When the recoil ejection of HfF from the surface of monoclinic HfO2 (-111) slab, initially bare and then modified by exchanging O for 2 F (3.1 per nm²) (16.55 eV recoil along the outward surface normal applied to HfF as a unit, bridging ligands included, 4 Hf-O, 2 Hf-F and 1 F-Hf surface bonds, Hf 1.78 Å beneath the topmost atom, 1.31 nm² supercell, T = 0 K, single MD trajectory, fragment taken as the kicked atoms with any ligands carried along, less any that detached) is calculated with r²SCAN molecular dynamics (remark: may be off, as the trajectory didn't conserve energy well), the surface-normal kinetic energy of the escaping fragment at 150.43 fs is 1.42 eV, the surface-normal kinetic energy of the escaping fragment at 206.83 fs is 0.52 eV and the surface-normal kinetic energy of the escaping fragment at 281.67 fs is 0.31 eV.